crystal, symmetry, system, functional, result
InGa3SbAs3, Amm2, -, PBE, atomic volume 26.9 Å3/atom
pyrite-type palladium diarsenide, -, "neutral palladium interstitial, 24-atom simulation cell", PBE, electronic DOS in a window of about ±0.4 eV centered on the Fermi energy 0.355 states/eV per atom
BaFe2Al9, P6/mmm, "Ni substituting for Fe, 1 in 4", LAK, electronic DOS in a window of about ±0.4 eV centered on the Fermi energy 0.415 states/eV per atom
PtSi4TiZr2, "Pm, no. 6", "neutral titanium-on-zirconium antisite defect (site 2 of 2), 32-atom simulation cell", PBE, electronic DOS in a window of about ±0.4 eV centered on the Fermi energy 0.561 states/eV per atom